Simulation summary

formula  space group  case  method  remark  isotropic HFCC of ²⁹Si [MHz]  axial component b of the ²⁹Si hyperfine tensor (A∥ = a + 2b) [MHz]
diamond cubic Si  Fd-3m  Au on Si's site, charge +1, spin 1, about Cs symmetry, nucleus: Si with 3 Si at 2.33 to 2.38 Å and 1 Au at 2.44 Å, 2.44 Å from the atom with the most spin, mean of 2 alike  PBEsol on HSE06 geometries  the ground state is unsure; the isotropic part lacks core polarization  -24.0  -9.80